Calculated properties

Within DFT-PBE, triclinic O12Si3Ti2Zr [P1, #1] is found to have a mean distance from Zr to its 4 nearest neighbours of 1.956 Å.
Within DFT-r2SCAN, monoclinic zirconium silicate [P2, #3] is found to have a mean distance from Zr to its 4 nearest neighbours of 1.972 Å.